Crystal & Symmetry & Case & Functional & Remark & Result \\
\hline
La7Al4Ge6 (lanthanum aluminum germanide) & Cmmm & - & r2SCAN meta-GGA & - & largest atomic moment 0.19 μB; magnetisation 0.00 T; size of the spin polarisation at Fermi level 0.00 %; lead of parallel spins over the best other order -9 meV per magnetic atom \\
Ni2Pd5O12 (nickel palladium oxide) & P2/m & - & r²SCAN+U & - & density 6.22 g/cm³; energy above competing phases 56 meV/atom \\
W3Rh2SiC & Fd-3m & - & r2SCAN meta-GGA & - & volume 13.1 Å³/atom \\
Cu12Al13Ge3O31(OH) & Pm & - & r²SCAN+U+rVV10 & - & net magnetic moment 0.00 μB/atom \\
Al35CmN36 & P3m1 & - & r2SCAN meta-GGA & - & density 3.69 g/cm³; energy above competing phases 35 meV/atom; cohesive energy 5.79 eV/atom \\
SrNb2O4 (strontium niobium oxide) & Pmmn & - & r2SCAN meta-GGA & - & net magnetic moment 0.00 μB/atom \\
NaSr7Zn8O16 (sodium strontium zinc oxide) & Cm & - & r2SCAN meta-GGA & - & density 5.39 g/cm³; energy above competing phases 22 meV/atom; cohesive energy 4.39 eV/atom; states at Fermi level 0.23 per eV per atom \\
Li5Bi4S9 (lithium bismuth sulfide) & I4/mmm & - & r²SCAN+rVV10 & - & shear modulus 31 GPa; Young's modulus 78 GPa \\
Nb2Se (niobium selenide) & C2/m & - & r2SCAN meta-GGA & - & shear modulus 54 GPa; Young's modulus 141 GPa \\
Ba23HgSb8(BO3)8 & P3m1 & - & r2SCAN meta-GGA & - & formation energy -2.49 eV/atom \\
LuPaO4 & I41/amd & - & r2SCAN meta-GGA & - & shear modulus 91 GPa; Young's modulus 238 GPa \\
Ca2Sc2O5 (calcium scandium oxide) & Cmcm & H interstitial (H_i) & the study of a defect in HSE06 (with r²SCAN's lattice and size correction) & - & defect's donor level by HSE06, below the conduction-band bottom 0.64 eV; defect's acceptor level by HSE06, above the valence-band top 4.28 eV; defect's deepest level by HSE06, from the nearer band edge 0.64 eV; formation energy of interstitial H⁺ at the valence-band top, from H2 gas, by HSE06 -2.36 eV \\
Si2Se3S & I212121 & - & r²SCAN+rVV10 & - & density 3.79 g/cm³; energy above competing phases 42 meV/atom; cohesive energy 3.99 eV/atom \\
LuScTi4Ni8Pd10 & P4/mmm & neutral vacancy on the Ti sublattice (V_Ti), Ti-rich growth conditions & r2SCAN meta-GGA & - & formation energy 4.09 eV \\
Ge5Si3(100) & P-43m & - & r2SCAN meta-GGA & may be polar & surface energy 1.26 J/m2 \\
Li4GeTeSe3 & Pmn21 & - & HSE06 hybrid DFT & - & calculated band gap 2.53 eV \\